Computed values

Calculations on monoclinic Cd<sub>2</sub>GeO<sub>6</sub>Si (P2<sub>1</sub>/c) with MACE-MPA-0 (machine-learned potential) yield an enthalpy of formation of -1.7 eV/atom. Calculations on Ba4Mg2P3Cl3 (C2/m) with r2SCAN meta-GGA (remark: doubtful: it includes the strain energy of another functional's geometry) yield an enthalpy of formation of -1.6 eV/atom. With DFT (PBE), we obtain for monoclinic Cd<sub>4</sub>Mg<sub>3</sub>S<sub>8</sub>Zn (Pm) (remark: doubtful: it includes the strain energy of another functional's geometry) an enthalpy of formation of -0.9 eV/atom. With DFT (PBE), we obtain for triclinic HfS<sub>5</sub>Se<sub>2</sub>Sn<sub>3</sub>Te (P1) an enthalpy of formation of -0.6 eV/atom.